Calculated properties

DFT-r2SCAN run on (10-14)-oriented Hf2V3Co surface (R-3m, #166), no spin finished: E_surf = 2.80 J/m²
r²SCAN+rVV10 run on MgIn2Te4 (magnesium indium telluride) (I-4, #82) finished: mean atomic volume = 35.2 Å^3/atom
HSE06+D3 run on Bi4As2Se3 (P-3m1, #164) finished: lowest antisite pair formation energy = 1.20 eV
DFT-r2SCAN run on Ho8Cu8HgPb7 (Fmm2, #42) finished: crystallographic density D_x = 10.99 g/cm^3, formation energy with respect to competing phases = 96 meV atom⁻¹, DOS(E_F) = 0.43 per eV per atom
DFT-r2SCAN run on (001)-oriented NiPt3Si4 surface (P21/m, #11), no spin finished: work function Φ = 4.95 eV
DFT-r2SCAN run on CaRh2Ge2 (I4/mmm) finished: mean atomic volume = 17.9 Å^3/atom
DFT-HSE06 run on Na2TiTeO6 (R3, #146) finished: theoretical VBM–CBM gap = 4.43 eV
DFT-r2SCAN run on (11-20)-oriented CdAlAsSe surface (R3m, #160) (remark: on (11−20), next to Al and As) finished: dissociation barrier of adsorbed H2 (r2SCAN) = 1.02 eV, r2SCAN E_act for surface dissociation of H2 (gas-phase initial state) = 0.96 eV, r2SCAN dissociative adsorption energy of H2 (adjacent fragments) = -0.36 eV, r²SCAN transition state energy for dissociative chemisorption of H2 = 0.96 eV
DFT-r2SCAN run on (100)-oriented Tl2CdTe2 surface (P21/c, #14) (remark: on (100), nearest to Te and Tl) finished: r2SCAN E_act for surface dissociation of H2 (gas-phase initial state) = 1.444 eV, r2SCAN dissociative adsorption energy of H2 (adjacent fragments) = 1.35 eV, r²SCAN transition state energy for dissociative chemisorption of H2 = 1.44 eV
r²SCAN+rVV10 run on BaGaAlSe4 (P4/nbm, #125) finished: G = 19 GPa, E-modulus = 47 GPa
r²SCAN+rVV10 run on HoCoGa3Ge (I4mm, #107) finished: mean atomic volume = 16.8 Å^3/atom
DFT-r2SCAN run on HfV47N24 (Cm, #8) finished: ΔE_f = -1.09 eV atom⁻¹